Simulation summary

With DFT (PBEsol), we obtain for Ti-site Nb in ordered TiIn0.5Al0.5 [P4/mmm] (1 of 16 replaced) a N(E) within ~0.4 eV of EF of 0.798 states/eV per atom.
With r2SCAN meta-GGA, we obtain for La-site Y (18-fold site) in lanthanum cobalt palladium germanide (La2CoPd3Ge4) [P4mm] (1 of 8 replaced) a substitution energy of 0.13 eV.
Calculations on a (11-20) slab of cesium sodium cadmium antimonide (CsNaCd2Sb2) [P-3m1] (film 12.1 angstroms in thickness) with r2SCAN meta-GGA yield an average distance from each atom to its closest neighbor of 3.078 angstrom, a film thickness t from the outermost nuclear positions of 10.33 angstrom and a minimum atomic pair distance r_min of 2.835 angstrom.
With MS-B86bl, we obtain for niobium chromium telluride (NbCrTe5) [P2_1/m] a N(E) within ~0.4 eV of EF of 0.271 states/eV per atom, a spin polarization near the Fermi level of 20.86 % and a maximum local spin moment of 3.032 μB.
With r2SCAN meta-GGA, we obtain for SrAuAg [P-6m2] a volume per atom of 25.9 Å^3/atom.
Calculations on intermetallic MoIr6Rh [P-6m2] with TM yield a N(E) within ~0.4 eV of EF of 1.003 states/eV per atom.
With DFT (PBEsol), we obtain for intermetallic BaAuGa2 (001) [Cmcm] (film 7.2 angstroms in thickness) a γ_surf of 0.73 J/m².
Calculations on intermetallic Co3Pd [P4/mmm] with r2SCAN+rVV10 yield a N(E) within ~0.4 eV of EF of 0.791 states/eV per atom, a spin polarization near the Fermi level of -64.43 % and a maximum local spin moment of 2.086 μB.
Calculations on a neutral Te-on-Se antisite in Nb4GaTe6Se2 [Imm2] (26-atom cell, from the pure elements) with HSE06 hybrid DFT (remark: doubtful: it includes the strain energy of another functional's geometry) yield a defect formation enthalpy ΔHf of 0.77 eV.
With PBEsol+D3(BJ), we obtain for La4BBrCl4 (100) [C2/m] (film 8.6 angstroms in thickness) an E_vac − EF of 2.96 eV.
With rVV10, we obtain for Cr3Si-type Ti3Pt a N(E) within ~0.4 eV of EF of 1.258 states/eV per atom.
With r2SCAN meta-GGA, we obtain for the (110) surface of Fe2Ir3Zn [P4/mmm] (3.8 Å film) a N(E) within ~0.2 eV of EF of 1.200 states/eV per atom, a spin polarization near the Fermi level of -32.83 % and a maximum local spin moment of 3.122 μB.
Calculations on Ga2AlAsSe3 (010) [Cm] (film 7.7 angstroms in thickness) with DFT (PBEsol) (remark: doubtful: the cells may differ in a second way, such as a distortion that only some of them made, so their differences needn't come from the stated change) yield an E_vac − E_CBM of 4.17 eV.
With r2SCAN+D3(BJ)-ATM, we obtain for a neutral Zn vacancy (site 2 of 3) in intermetallic LaHf2Zn9 [R-3m] (36-atom host supercell, chemical potentials taken from the elemental phases) a defect formation enthalpy ΔHf of 0.83 eV.
Calculations on a neutral Mn-on-Ca antisite defect in a sheet of calcium manganese iodide (Ca2MnI6) (36-atom supercell) with r2SCAN+rVV10 yield a total spin moment per cell of 25 μB and a maximum local spin moment of 4.665 μB.
With r2SCAN meta-GGA, we obtain for Cd-site Cu in ordered Cd0.75Hg0.25S [P-43m] (1 of 12 replaced) a calculated largest energy gap near the Fermi level of 0.842 eV and a calculated highest occupied to lowest unoccupied eigenvalue gap of 0.000 eV.
With r2SCAN meta-GGA, we obtain for Hf2NbC3 [I4/mmm] a unit-cell parameter a of 3.241 angstrom and a c lattice constant of 13.71 angstrom.
Calculations on Ti-site Co in L12 TiPt3 (1 of 8 replaced) with HSE06 hybrid DFT (remark: doubtful) yield a substitution energy of 1.46 eV.
With HSE06 hybrid DFT, we obtain for a neutral S-on-Li antisite defect (site 2 of 2) in lithium molybdenum sulfide (LiMoS2) [P-1] (32-atom supercell) a calculated largest energy gap near the Fermi level of 1.274 eV and a calculated highest occupied to lowest unoccupied eigenvalue gap of 0.000 eV.
Calculations on a (001) slab of yttrium gallium fluoride (YGaF6) [Fm-3m] (film 8.1 angstroms in thickness) with r2SCAN+D3(BJ)-ATM yield an E_vac − E_CBM of 3.18 eV.
With DFT (PBEsol), we obtain for a neutral Br vacancy in CsMnBr3 (caesium manganese bromide) [P6_3/mmc] (30-atom supercell) (remark: not the ground state) a total spin moment per cell of 29 μB and a maximum local spin moment of 4.344 μB.
With PBEsol+D3, we obtain for In6GaAs7 [R3m] (remark: doubtful: it includes the strain energy of another functional's geometry) a formation energy from the elements of -0.20 eV/atom.
Calculations on Sc4Te3SeCl4 [Fmm2] with HSE06+D3 yield a calculated band-gap energy of 1.33 eV.
With r2SCAN+D3(BJ)-ATM, we obtain for the (110) surface of BaAuO2 [C2/m] (20.6 Å film) (remark: doubtful: it includes the strain energy of another functional's geometry) a γ_surf of 1.28 J/m².